Calculated properties

zirconium diboride in No. 191, Si in solid solution, element-rich limits at μi = μi(pure element) or where a vacancy formation energy reaches zero, other compounds neglected by r²SCAN (remark: this method missed its lab check; may not be converged with the cell's size; this route is in doubt) -> activation energy for Zr-vacancy-mediated diffusion at equilibrium under Zr-rich conditions, referenced to the most stable site 14.30 eV, Q (V_Zr mechanism, equilibrium, B-rich, from the most stable site) 6.30 eV
ZrSi2 in Cmcm, dissolved Ni, rich limits set by the pure elements or spontaneous vacancies, ignoring other compounds by r²SCAN (remark: this method missed its lab check) -> activation energy for Zr-vacancy-mediated diffusion at equilibrium under Zr-rich conditions, referenced to the most stable site 9.90 eV, Q (V_Si mechanism, equilibrium, Zr-rich, from the most stable site) 1.58 eV, Q (V_Zr mechanism, equilibrium, Si-rich, from the most stable site) 6.73 eV, activation energy for Si-vacancy-mediated diffusion at equilibrium under Si-rich conditions, referenced to the most stable site 3.17 eV